## AlGeP [P3m1, #156]
DFT (PBEsol) results
elastic stiffness c13: 38.87 GPa
elastic stiffness c33: 161.0 GPa
elastic stiffness c44: 40.58 GPa
VRH Poisson's ratio: 0.254
theoretical Vickers hardness (Hv, empirical model): 7.082 GPa
aggregate compressional wave velocity VP: 6.475 km s⁻¹

## LiNaNb2S4 [P-3m1, #164]
DFT-LDA results
elastic stiffness c13: 44.49 GPa
elastic stiffness c33: 145.4 GPa
elastic stiffness c44: 52.37 GPa
VRH Poisson's ratio: 0.228
aggregate compressional wave velocity VP: 6.216 km s⁻¹
transverse acoustic velocity vT in polycrystalline form: 3.690 km s⁻¹

## Na2NbO4Tl [I-42m, #121]
GAM results
elastic stiffness c13: 32.43 GPa
elastic stiffness c33: 33.10 GPa
elastic stiffness c44: 9.60 GPa
VRH Poisson's ratio: 0.358
aggregate compressional wave velocity VP: 3.349 km s⁻¹
transverse acoustic velocity vT in polycrystalline form: 1.574 km s⁻¹

## GeN4Y2Zn [I-4, #82]
DFT-LDA results
elastic stiffness c13: 134.1 GPa
elastic stiffness c33: 142.7 GPa
elastic stiffness c44: 70.64 GPa
VRH Poisson's ratio: 0.385
aggregate compressional wave velocity VP: 5.872 km s⁻¹
transverse acoustic velocity vT in polycrystalline form: 2.539 km s⁻¹

## Ca2Sb2Sr [P-3m1, #164]
DFT (PBEsol) results
elastic stiffness c13: 24.79 GPa
elastic stiffness c33: 33.87 GPa
elastic stiffness c44: 25.66 GPa
VRH Poisson's ratio: 0.276
aggregate compressional wave velocity VP: 3.768 km s⁻¹
transverse acoustic velocity vT in polycrystalline form: 2.097 km s⁻¹

## Co2RuV [P4/mmm, #123]
SOGGA results
elastic stiffness c13: 214.3 GPa
elastic stiffness c33: 445.1 GPa
elastic stiffness c44: 218.2 GPa
VRH Poisson's ratio: 0.272
aggregate compressional wave velocity VP: 7.120 km s⁻¹
transverse acoustic velocity vT in polycrystalline form: 3.985 km s⁻¹

## Br6CdLi2Pb [R3, #146]
optB88-vdW results
elastic stiffness c13: 16.79 GPa
elastic stiffness c33: 34.74 GPa
elastic stiffness c44: 9.76 GPa
VRH Poisson's ratio: 0.330
aggregate compressional wave velocity VP: 2.793 km s⁻¹
transverse acoustic velocity vT in polycrystalline form: 1.407 km s⁻¹

## LaLuO3 [P-6m2]
DFT (PBEsol) results
elastic stiffness c13: 52.81 GPa
elastic stiffness c33: 333.6 GPa
elastic stiffness c44: 31.52 GPa
VRH Poisson's ratio: 0.341
aggregate compressional wave velocity VP: 5.151 km s⁻¹
transverse acoustic velocity vT in polycrystalline form: 2.531 km s⁻¹